Simulation summary

compound  symmetry  system  functional  remark  result
Ca₂Ga₃  Cmcm  (010) facet  r²SCAN  on (010), next to Ca and Ga  r2SCAN final-state (FS) energy of H₂ split into neighbouring adsorbates -0.51 eV
Ti₅Si₂C₃ MAX phase  -  single selenium impurity atom  GGA-PBEsol  -  C-site substitutional solution enthalpy of Se 1.47 eV; heat of solution of selenium on the carbon sublattice at the solubility limit 3.12 eV; relaxation volume of Se on the C site 12.4 Å^3
Y₅Al₃C₄  C2/m  -  r²SCAN  -  density 4.30 g cm⁻³; formation energy with respect to competing phases 144 meV atom⁻¹; E_coh 5.54 eV atom⁻¹; total density of states (TDOS) at E_F 0.23 per eV per atom
La16Ni7TiIr8O48  P-1  -  r2SCAN+U  -  density 8.33 g cm⁻³; formation energy with respect to competing phases 10 meV atom⁻¹; total density of states (TDOS) at E_F 0.28 per eV per atom
CaGe₄O₉  P321  -  HSE06  -  net spin moment 0.00 Bohr magnetons per atom
Ni₁₃Ir₃  Amm2  -  r²SCAN  -  incompressibility 234 GPa
La₂Pd₃Au₄  Fmmm  -  r²SCAN  -  formation energy from the elements -0.78 eV atom⁻¹
YGaS₃  Cmcm  (010) facet  r2SCAN+rVV10  -  surface energy γ 0.49 J/m^2
Au₂TiAl  Fm3̄m  -  r²SCAN  -  formation energy from the elements -0.47 eV atom⁻¹
AlZr3N2  P63/mmc  (20-21) surface  r2SCAN+rVV10  -  surface energy γ 2.03 J/m^2
Ce₂Zn₁₇  R3̄m  -  r²SCAN  -  maximum magnetic moment on an individual atom 0.94 Bohr magnetons; saturation magnetization 0.00 T; abs(P(E_F)) 0.00 %; energy change from FM to the most stable non-FM ordering -22 meV per magnetic atom
Cu₄Zn  I4/m  -  r²SCAN  -  density 8.98 g cm⁻³; formation energy with respect to competing phases 3 meV atom⁻¹; E_coh 3.47 eV atom⁻¹; total density of states (TDOS) at E_F 0.27 per eV per atom